HfF4 (100) surface, reaction Hf* + 4 F* + 2 H2O(g) → Hf vacancy + HfF2(OH)2(g) + 2 HF(g) at a top Hf atom (originally bonded to 6 F), A = 1.52 nm² per surface cell by rev-vdW-DF2//r²SCAN+rVV10 (remark: r2SCAN+rVV10 missed its lab check on which materials etch) => ΔE_rxn per atom removed (overall reaction) 3.69 eV
α-AlF3(01-12) at the hexacoordinated surface site, reaction Al* + 3 F* + PMe3(g) → Al vacancy + AlF3(PMe3)(g) at a top Al atom (originally bonded to 6 F), A = 1.92 nm² per surface cell by r²SCAN+rVV10 (remark: not checked against measurements) => ΔE_rxn per atom removed (overall reaction) 4.08 eV